Computed values

wurtzite ZnO, vacancy–hydrogen defect pair ($\mathrm{Vac_{Zn}}$–$\mathrm{H_{i}}$), net spin moment: 2 μB for charge +1, 1 μB for charge 0 / HSE (remark: the carrier changes its orbital on the way; from an extrapolated curve; such barriers missed their lab check, and real ones can be far lower) / Marcus capture barrier (electron capture at charge +1) 0.88 eV / classical capture barrier from the configuration-coordinate curves (hole capture at charge 0) 0.07 eV / Marcus capture barrier (hole capture at charge 0) 0.08 eV
hexagonal La2O3 (P-3m1), Ni on La's site, net spin 4 μB at charge +1 and 3 μB at charge 0 / HISS (remark: the same atoms are lower as another defect; such barriers missed their lab check, and real ones can be far lower) / Marcus capture barrier (electron capture at charge +1) 2.47 eV
β-Si$_{3}$N$_{4}$, magnesium–titanium defect pair ($\mathrm{Mg_{Si}}$–$\mathrm{Ti_{Si}}$), μ$_{tot}$(q = 0) = 0 μB, μ$_{tot}$(q = -1) = 1 μB, q = -1 in a metastable atomic configuration / HISS (remark: one vibration describes it poorly; the carrier changes its orbital on the way; from an extrapolated curve; such barriers missed their lab check, and real ones can be far lower) / Marcus capture barrier (electron capture at charge 0) 0.48 eV / Marcus capture barrier (hole capture at charge -1) 0.18 eV
zinc-blende GaAs (F-43m), beryllium–vacancy defect pair ($\mathrm{Be_{Ga}}$–$\mathrm{Vac_{As}}$), net spin moment: 0 μB for charge +2, 1 μB for charge +1 / DD-r²SCAN (remark: one charge is never the lowest (negative U); other motions may carry the capture; such barriers missed their lab check, and real ones can be far lower) / Marcus capture barrier (electron capture at charge +2) 0.13 eV
diamond cubic Si (Fd-3m), As on Si's site next to interstitial Cl, net spin 0 μB at charge +2 and 1 μB at charge +1 / HISS (remark: one charge is never the lowest (negative U); the pair isn't bound at some charges; such barriers missed their lab check, and real ones can be far lower) / Marcus capture barrier (electron capture at charge +2) 0.10 eV / classical capture barrier from the configuration-coordinate curves (hole capture at charge +1) 0.22 eV / Marcus capture barrier (hole capture at charge +1) 0.33 eV